Computed values

With r2SCAN, we obtain for Al4GaAg3Ba2 (space group P-4m2) an interband imaginary permittivity ε″ at 3 eV of 9.8 and an interband imaginary permittivity ε″ at 5 eV of 5.5.
Calculations on YSc2GaC (space group P4/mmm) with r2SCAN yield a ΔHf of -0.70 eV/atom.
With r2SCAN, we obtain for Pd3IrLa2Sb4 (space group P-4m2) a DOS(EF) (with SOC) of 0.46 per eV per atom.
With r2SCAN+rVV10, we obtain for AlGaMgTe4 (space group I-4) an elastic modulus c11 of 45.3 GPa, an elastic modulus c12 of 19.4 GPa, an elastic modulus c13 of 27.8 GPa, an elastic modulus c33 of 47.8 GPa, an elastic modulus c44 of 26.0 GPa and an elastic modulus c66 of 20.4 GPa.
With r2SCAN, we obtain for InCuPtTi (space group F-43m) a 3d orbital population per Ti atom (occupied states) of 2.9, a normalized first moment of the occupied Ti 3d projected density of states about EF of -2.05 eV, a 5d orbital population per Pt atom (occupied states) of 9.0, a normalized first moment of the occupied Pt 5d projected density of states about EF of -3.93 eV, a 3d orbital population per Cu atom (occupied states) of 9.7 and a normalized first moment of the occupied Cu 3d projected density of states about EF of -3.15 eV.
With r2SCAN, we obtain for Al2InPd9 (space group P4/mmm) an absorption cross section per particle volume (C_abs/V) for a small sphere immersed in water, 400 to 700 nm of 14 μm²/μm³ and an absorption cross section per particle volume (C_abs/V) for a small sphere immersed in water, 700 to 1350 nm of 5.0 μm²/μm³.
With r2SCAN, we obtain for Zn4PtRh (space group C2/m) an interband imaginary permittivity ε″ at 3 eV of 11 and an interband imaginary permittivity ε″ at 5 eV of 7.4.
Calculations on C17H15BF2N2O2 (space group P-1) with r2SCAN+rVV10 yield an electron effective mass at 6° from [1−1−1] of 13 m_e and an electron effective mass at 23° from [111] of 23 m_e.
With HSE06, we obtain for Bi2Sn2Au2Pt (space group C2/m) a bandgap calculated with spin–orbit coupling (SOC) of 0.00 eV.
Calculations on Ir2LaSi (space group I41/amd) with r2SCAN yield a V/N of 19.0 Å3/atom.
With r2SCAN, we obtain for Ag6LuO8Cl (space group Fm-3m) an Ag–O nearest-neighbor distance of 2.07 Å, a Lu–O nearest-neighbor distance of 2.34 Å and an Ag–Cl nearest-neighbor distance of 3.49 Å.
Calculations on TaBi2YO8 (space group Cmmm) with r2SCAN yield an intraband plasma frequency of 1.66 eV, an rms band velocity at the Fermi level of 2.37 ×10⁵ m/s, a ρ0λ product of 49.0 ×10⁻¹⁶ Ω m², a min. plasma freq. of 0.90 eV, a highest plasma frequency ωp in any direction of 2.01 eV and a ρλ product along the best axis of 35.5 ×10⁻¹⁶ Ω m².
Calculations on Ca2Ba3Si2N6 (space group C2/c) with r2SCAN yield a conduction-band effective mass at 25° from the c axis of 0.49 m_e, a me* (25° from a*) of 0.57 m_e and an effective electron mass in the b direction of 0.97 m_e.
With r2SCAN+rVV10, we obtain for C7H15ClN2O4 (space group P1) an elastic modulus c45 of 1.1 GPa, an elastic modulus c46 of -1.3 GPa and an elastic modulus c56 of 2.1 GPa.
Calculations on SnInMg (space group P2/m) with r2SCAN yield a R(450 nm) of 77 %, a R(550 nm) of 87 %, a R(633 nm) of 88 % and a R(650 nm) of 88 %.
Calculations on SrCsH2F (space group P4/mmm) with r2SCAN yield a mean Bader atomic volume of cesium of 39.3 Å³, a mean Bader atomic volume of strontium of 19.1 Å³, a mean Bader atomic volume of hydrogen of 17.4 Å³ and a mean Bader atomic volume of fluorine of 18.8 Å³.
With r2SCAN+rVV10, we obtain for ZrHg3Se2Cl6 (space group P-3m1) a me* in the ab plane of 0.91 m_e and an electron mass parallel to the c-axis of 1.9 m_e.
With r2SCAN, we obtain for Zr11Sb18 (space group I-42d) an average Bader charge of Zr of 1.40 e and an average Bader charge of Sb of -0.85 e.
With r2SCAN, we obtain for Ti6CSe2 (space group C2/m) an elastic modulus c44 of 97.5 GPa, an elastic modulus c55 of 79.0 GPa, an elastic modulus c66 of 101 GPa, an elastic modulus c15 of 6.2 GPa, an elastic modulus c25 of 1.7 GPa and an elastic modulus c35 of -3.5 GPa.
Calculations on CuLi5S3 (space group C2/c) with r2SCAN shifted to the HSE06 gap yield a n(589 nm) for E ⊥ bc of 2.14, a refractive index for 589 nm light polarised parallel to the b-axis of 2.17 and a RI at 589 nm (along c) of 2.20.
With r2SCAN, we obtain for MoSI (space group F-43m) a mean Bader atomic volume of molybdenum of 14.0 Å³, a mean Bader atomic volume of sulfur of 24.2 Å³ and a mean Bader atomic volume of iodine of 33.6 Å³.
With r2SCAN, we obtain for Sr2Mg12Al7 (space group P-3) a colour parameter L* of 90, a CIELAB a* of 0.00, a CIELAB b* of -2 and a C*ab of 2.
With r2SCAN+rVV10, we obtain for TmLaNa2Te4 (space group P2/m) a mh* (3° from a) of 0.52 m_e, a mh* (∥ b) of 0.64 m_e and a hole effective mass at 3° from the normal to the ab plane of 1.8 m_e.
Calculations on In3CuSr4 (space group Pmm2) with r2SCAN yield a V/N of 34.4 Å3/atom.
With r2SCAN, we obtain for Al3PdNb2 (space group P63/mmc) a Fermi-level DOS projected onto Nb 4d orbitals (per eV per Nb atom) of 0.45, a Fermi-level DOS projected onto Pd 4d orbitals (per eV per Pd atom) of 0.13 and a Fermi-level DOS projected onto Al 3p orbitals (per eV per Al atom) of 0.098.
With r2SCAN, we obtain for AuRhMg2 (space group Fm-3m) (remark: elastically unstable) a density of 9.15 g/cm3.
Calculations on the Mössbauer signal from 99Ru nuclei in RuMoCaP2 (space group I-4m2) with r2SCAN yield a Ru isomer shift δ (vs. Ru metal) of -0.46 mm/s, an eQV_zz(Ru) of 0.67 mm/s, a Vzz(Ru) of 8.70 ×10²¹ V/m² and a ruthenium electric field gradient (EFG) asymmetry parameter of 0.00.
With r2SCAN, we obtain for Ca5Pd2Au (space group I4/mcm) a colour parameter L* of 82, a CIELAB a* of 0.00, a CIELAB b* of 11 and a C*ab of 11.
Calculations on UPaO4 (space group I41/amd) with r2SCAN+U yield a 6d orbital population per Pa atom (occupied states) of 1.4, a centre of gravity of the occupied Pa 6d states with respect to the top of the valence band of -6.55 eV, a 5f orbital population per Pa atom (occupied states) of 1.6, a centre of gravity of the occupied Pa 5f states with respect to the top of the valence band of -3.99 eV, a 6d orbital population per U atom (occupied states) of 1.2 and a centre of gravity of the occupied U 6d states with respect to the top of the valence band of -6.17 eV.
With r2SCAN, we obtain for ZrCoKS3 (space group P21/m) a largest magnetic moment from the spin density integrated over an atomic sphere of 1.74 μ_B.
Calculations on V2NbBaO8 (space group P-3m1) with r2SCAN+U yield an unscreened Drude plasma frequency ħω_p of 1.45 eV, a lowest of the three principal unscreened plasma energies of 0.27 eV, a position of the lowest plasmon resonance of 1.31 eV, a width of the transparency window above the plasmon of 2.44 eV, an αs (opaque sample) of 82 % and a luminous transmittance of a 10 nm thick film of 94 %.
Calculations on IrPt2O6 (space group C2/m) with r2SCAN yield a mean Ir spin moment together with the spin it induces in its surroundings of 0.59 μ_B.